Simulation summary

formula & symmetry & case & theory & remark & result \\
\hline
bixbyite yttrium oxide & - & vacancy–hydrogen defect pair (v$_\text{Y}$–H$_\text{i}$), charge -1, spin 1/2, on the Y site with 6 O at a mean 2.28 Å, about C1 symmetry, nucleus: Y with 6 O at 2.19 to 2.31 Å, 2.29 Å from the atom with the most spin & DD-PBE0 on HSE06 geometries & this charge is never the stable one & Voronoi spin population of the atom -0.010 electrons \\
P substituting for Ni at the coincidence interface of Si-terminated NiSi2(111) with Ti-terminated TiN(111) & - & one solute atom per 0.88 nm², matched at 7:12 surface cells, rotated by 10.9°, TiN strained by -2.8% and -2.8% & RPBE & not checked against measurements; an idealized interface, with no sites tried inside the TiN & E$_{seg}$,min (from a substitutional site in bulk NiSi$_2$, negative if bound) -1.50 eV \\
amorphous In-Ga oxide (In:Ga = 1:2) & - & O atom (bonded to 1 In and 2 Ga; 3.56 Å from the defect) at an O vacancy holding two H (charge +2; as one H on metal and a hydroxyl; the missing O was bonded to 2 In and 1 Ga; nearest metals Ga at 1.9 Å, In at 2.3 Å, In at 2.4 Å, In at 3.4 Å and Ga at 3.5 Å) & r²SCAN & such values missed their lab check; a learned potential made the glass; includes a lasting rearrangement of the glass & ¹⁷O C_Q 5.43 MHz; EFG tensor asymmetry 0.32 \\
gas-phase protolysis RuCp2 + HBr → RuCpBr + CpH & - & - & transition-state theory with Eckart tunneling on PW6B95-D3(BJ)//ωB97X-D3(BJ) & the same calculation in ωB97M-V missed its lab check on rates & common logarithm of the high-pressure limiting rate coefficient in cm³ molecule⁻¹ s⁻¹ at 100 °C -30.9; common logarithm of the high-pressure limiting rate coefficient in cm³ molecule⁻¹ s⁻¹ at 200 °C -26.8; common logarithm of the high-pressure limiting rate coefficient in cm³ molecule⁻¹ s⁻¹ at 300 °C -24.3; common logarithm of the high-pressure limiting rate coefficient in cm³ molecule⁻¹ s⁻¹ at 400 °C -22.5 \\
monoclinic arsenic triselenide & - & argon interstitial defect & DD-RSH-CAM & the carriers may be the host's own; a lower state may be missing; the guest may have taken a host atom's site; this method missed its lab check & highest thermodynamically stable charge state 2 e \\
otherwise clean AlSb(110) surface & - & reaction H* + H* → H2(g) (recombinative desorption) at two bonded surface atoms (Al-H and Sb-H), 1.61 nm² cell & r2SCAN+rVV10 & - & R(H-H) in the transition-state geometry, new bond 1.27 Å; d(Al–H) at the TS (bond cleaved) 1.66 Å; d(Sb–H) at the TS (bond cleaved) 1.96 Å; minimum possible magnitude of the imaginary frequency at the saddle point 904 cm^-1 \\
am-Ga$_2$O$_3$ & - & Ga atom (bonded to 5 O at 1.84 to 1.98 Å), defect-free, quenched sample 7 & r2SCAN with semicore states & such values missed their lab check; a learned potential made the glass & ⁷¹Ga quadrupole coupling C_Q (eQV_zz/h) -18.4 MHz \\
the gas-phase reaction NiCl2 + SiH4 → NiHCl + SiH3Cl & - & - & CCSD(T)//PBE0-D3(BJ) & not checked against measurements; the saddle lies below the separated products; the program warned about an electronic state; oxidative addition wasn't searched & enthalpy of activation at 298 K (one step, relative to separated reactants) 65.2 kJ/mol \\
bare m-ZrO$_2$(-111) surface & - & intact adsorbed MgCp2, coverage 0.75 per nm² & r2SCAN on r2SCAN+rVV10 geometries & partly dissociated, with a bond stretched by over 18% & ΔE$_{vac}$ (adsorbate-covered minus adsorbate-free surface) -0.11 eV \\
a-InGaZnO$_4$ (6.9 OH/nm²) & - & N atom (bonded to 2 C and Si) of intact adsorbed SiH2(NEt2)2, coverage 0.43 per nm² & r2SCAN on r2SCAN+rVV10 geometries & one small patch, and a learned potential made the glass; the surface is metastable, as it has a lower form; at best metastable, as a reacted form is lower; a bond of the surface opens & initial-state Bader charge of N (no core hole) -1.52 e; Bader atomic charge q(N) in the core-hole final state, hole charge counted -1.32 e; gain in QTAIM electron population of the adsorbate due to the core hole (exaggerates the charge transfer) 0.14 \\
amorphous multicomponent oxide with In, Ga and Zn cations in a mole ratio of 3:1:1 & - & O atom (neighbours Ga at 1.85 Å (which has 4 O), Ga at 1.87 Å (4 O), In at 2.12 Å (5 O); 2.42 Å from the defect) at an O vacancy (charge +2; the missing O was bonded to 2 In and 1 Ga; nearest metals Ga at 2.1 Å, In at 2.2 Å, In at 2.3 Å, In at 3.2 Å and Zn at 3.3 Å) & LAK with a full core hole on r2SCAN geometries & such values missed their lab check; a learned potential made the glass; includes a lasting rearrangement of the glass & E$_{onset}$(with defect) − E$_{onset}$(without defect) for the same atom's O K-edge absorption 0.22 eV; O K-edge XAS centroid shift vs. the same atom in the defect-free structure -0.11 eV \\
Cl diffusion along the Σ3(111)[1-10] symmetric tilt GB in fcc Ir & - & - & RPBE & the same calculation in r2SCAN missed its lab check & substitutional chlorine energy relative to the most stable chlorine state there 0.49 eV; relative stability of the Cl_Ir–V_Ir pair (energy above the most stable Cl state there) 0.00 eV \\
α-quartz SiO$_2$(10-10) with 7.6 vicinal silanols per nm² & - & etch step (*O)3Si(OH) + HF(g) + H2O(g) → (*O)2SiF(OH) + *OH + H2O(g) (HF breaking the Si-O back bond, with H2O as the proton's relay), 1.31 nm² cell & r2SCAN+rVV10 & - & energy of the highest occupied state of the initial slab, referenced to vacuum -8.50 eV; lowest unoccupied level of the slab relative to the vacuum level before reaction -2.06 eV; μ$_⊥$(TS) − μ$_⊥$(initial surface) per cell, positive toward the vacuum 0.36 e Å \\
wurtzite GaN & P63mc & In on Ga's site next to Mn on Ga's site, charge 0, spin 2, about Cs symmetry, nucleus: In with 4 N at 2.10 to 2.14 Å, part of the defect, 3.18 Å from the atom with the most spin & DD-PBE0 on HSE06 geometries & the isotropic part lacks core polarization & ¹¹⁵In isotropic hyperfine constant 19.5 MHz; ¹¹⁵In dipolar hyperfine coupling T (A∥ = A$_{iso}$ + 2T) 0.65 MHz \\
Mn diffusion along the (11-24)[1-100] symmetric tilt grain boundary in hcp Ru & - & - & r²SCAN & this method missed its lab check & activation energy for diffusion along [1-100] (including any defect formation energy) 2.71 eV; activation energy for diffusion along [22-4-3] (including any defect formation energy) 2.51 eV; activation energy difference relative to bulk diffusion, along the easiest direction -2.47 eV; activation enthalpy of s·δ·D$_{gb}$ relative to volume diffusion, lowest-energy direction -2.86 eV \\
vapor-phase ligand metathesis of GeH$_3$CH$_2$CH$_3$ with Zn(C$_2$H$_5$)$_2$ giving GeH$_2$(CH$_2$CH$_3$)$_2$ and ZnH(C$_2$H$_5$) & - & - & ωB97M-V//ωB97X-D3(BJ) & not checked against measurements & enthalpy of activation at 298 K (singlet pathway, from separated reactants) 136.6 kJ/mol \\
amorphous In-Ga-Zn oxide (In:Ga:Zn = 1:4:1) & - & O atom (neighbours Ga at 1.82 Å (which has 3 O), Ga at 1.84 Å (4 O); 2.78 Å from the defect) at an O vacancy (charge 0; the missing O was bonded to 1 In and 2 Ga; nearest metals Ga at 1.6 Å, Ga at 1.7 Å, In at 2.0 Å, Ga at 3.0 Å and Ga at 3.3 Å) & r2SCAN with a full core hole & such values missed their lab check; a learned potential made the glass & E$_{onset}$(with defect) − E$_{onset}$(without defect) for the same atom's O K-edge absorption -0.77 eV; O K-edge XAS centroid shift vs. the same atom in the defect-free structure 0.14 eV \\
amorphous In-Ga oxide (In:Ga = 1:5) & - & O atom (bonded to 2 In and 1 Ga at 1.80 to 2.14 Å), defect-free, quenched sample 5 & r2SCAN with semicore states & such values missed their lab check; a learned potential made the glass & ¹⁷O C_Q 5.22 MHz \\
h-boron nitride & - & aluminum–silicon defect pair (Al$_\text{B}$–Si$_\text{B}$), at the measured lattice, charge 0, spin 1/2, about C1 symmetry, nucleus: N with 3 B at 1.44 to 1.45 Å, 3.12 Å from the atom with the most spin & r2SCAN on HSE06 geometries & in a test radical the isotropic part was over 25% off the all-electron value & a$_{iso}$(¹⁴N) 13.4 MHz; axial part b of the ¹⁴N hyperfine interaction (A∥ = a$_{iso}$ + 2b) 2.58 MHz \\
the reaction Al(acac)I2* → Al(acac)I* + I* on Al-terminated Ni2Al3(10-11) & - & acac: acetylacetonate & r2SCAN+rVV10//rev-vdW-DF2 & this method puts whole depositions too far uphill & reaction energy E$_{rxn}$, non-interacting separate adsorbates -0.64 eV \\
WO$_2$Cl$_2$ adsorbate on a tetragonal WSi$_2$(112) slab with Si termination and a pre-existing I adlayer of 5.6 atoms nm⁻² & - & 1.24 nm² cell & RPBE//rev-vdW-DF2 & the same calculation in rev-vdW-DF2 missed its lab check on clean surfaces; the surface itself rearranges; the layer rearranges into a lower form than its reference; an adsorbed state may be short-lived; it may split as it lands; may include a further rebuilding of the surface & adsorption energy difference from the bare surface (positive if weaker) 2.91 eV \\
[1-10]-axis Σ11 (113) symmetric tilt CSL boundary with zinc solute atoms in body-centred cubic molybdenum & - & substituting for Mo, 3.04 solute atoms per nm² & PBEsol + Landauer transport & the same calculation in r2SCAN missed its lab check on pure metals' clean boundaries; may not be converged & solute-induced increase in specific grain boundary resistance 0.277 fΩ m²; specific resistance (resistance × area) 1.09 fΩ m²; 1 − T̄ (T̄ = mean electron transmission probability) 57.9 %; Landauer conductance divided by cross-sectional area 0.5295 ×10¹⁵ S/m² \\
osmium monosilicide (OsSi) & Pm-3m, no. 221 & freestanding (110) thin film (t = 0.21 nm), 1 atomic layer & r²SCAN & this method missed its lab check on elements' work functions; magnetic here, unlike the bulk, perhaps spuriously & Φ 4.79 eV \\
bare α-Al2O3(0001) & - & reaction SiCl4 → SiCl3* + Cl* (dissociative adsorption), 1.37 nm² cell & RPBE//r2SCAN+rVV10 & not checked against measurements & reactant adsorption energy (negative if bound) 0.15 eV; ΔE$_{rxn}$ (separated reactants → product) -1.05 eV; ΔE from isolated reactants to the product in its lowest-energy configuration found -0.80 eV \\
bare β-Si3N4(0001) & - & F atom (bonded to Si of the surface; one of 3 alike) of reacted octafluorocyclobutane (split into C4F5 (on N and Si) and 3 × F (on Si)), coverage 0.67 per nm² & r2SCAN ΔSCF on r2SCAN+rVV10 geometries & its lab check passed, but had no case like this; the surface is metastable, as it has a lower form; other products may be lower & F 1s BE (vs. E$_{vac}$ of the adsorbate-free surface, one-point calibration to experiment) 691.40 eV \\
Ta-doped β-Ga$_2$O$_3$ (C2/m, 4.17% of Ga sites substituted, 1.6×10²¹ cm⁻³) & - & periodic array of neutral dopants, site beside 6 O, at the undoped r2SCAN lattice, a competing form, moved to the site beside 4 O, site symmetry m & r²SCAN & not checked against measurements & energy relative to the preferred form with site symmetry m 0.75 eV; mean nearest-neighbour distance of tantalum 1.943 Å; min. NN distance of Ta 1.876 Å; longest first-neighbour distance around the tantalum atom 1.989 Å; shift of Ta away from its nominal lattice site 0.47 Å; total magnetic moment per dopant 0.99 μ_B \\
a-InZnO (In:Zn = 1:5) & - & O atom (bonded to 1 In and 3 Zn; 2.81 Å from the defect) at an O vacancy (charge 0; the missing O was bonded to 2 In and 2 Zn; nearest metals In at 1.5 Å, Zn at 2.0 Å, In at 2.5 Å, Zn at 2.5 Å and Zn at 3.3 Å) & LAK on r2SCAN geometries & such values missed their lab check; a learned potential made the glass; includes a lasting rearrangement of the glass & ¹⁷O C_Q 3.64 MHz \\
gas-phase reaction of RhF$_6$ with (CH$_3$)$_3$CNH$_2$ to form Rh((CH$_3$)$_3$CNH)F$_5$ by proton transfer and HF elimination & - & - & ωB97X-D3(BJ) & a species has a lower, rearranged form; a species is a high-lying quartet, not what would really form & Δ$_r$S(298 K, 1 bar) -1.3 J/(mol K); zero-point energy correction to the reaction enthalpy -12.1 kJ/mol \\
adsorbed C$_2$H$_4$ → adsorbed CH$_2$CH + adsorbed H on θ-CuAl$_2$(101) with Al/Cu termination & - & - & rev-vdW-DF2 & not checked against measurements & reaction energy E$_{rxn}$, non-interacting separate adsorbates -0.04 eV \\
rutile germanium dioxide & - & osmium dopant on a germanium site, charge 0, spin 1, about D2h symmetry, nucleus: Os with 6 O at 1.95 to 1.97 Å, part of the defect and with the most spin & DD-PBE0 on HSE06 geometries & - & Voronoi spin population of the atom 1.448 electrons \\
aluminum nitride (AlN) & - & silicon–titanium defect pair (Si$_\text{Al}$–Ti$_\text{Al}$), charge -1, spin 3/2, about C1 symmetry, nucleus: Al with 4 N at 1.82 to 1.91 Å, 3.32 Å from the atom with the most spin & DD-PBE0 on HSE06 geometries & the isotropic part lacks core polarization & ²⁷Al isotropic hyperfine coupling constant 9.22 MHz; b(²⁷Al) = (A$_∥$ − A$_{iso}$)/2 0.43 MHz \\
CuAu-I ordered In$_{0.5}$Ga$_{0.5}$As & - & sulfur–vacancy defect pair (S$_\text{As}$–v$_\text{As}$), In and Ga in alternate (001) planes (the real alloy is mostly random), charge 0, C1 symmetry, atom: the defect's S, with 2 Ga and 1 In as neighbours & r²SCAN & - & on-site force constant along the stiffest axis (all other atoms fixed) 7.72 eV/Å²; middle eigenvalue of the on-site force-constant matrix with all other atoms held fixed 6.72 eV/Å²; lowest eigenvalue of the single-atom Hessian (all other atoms frozen) 3.76 eV/Å² \\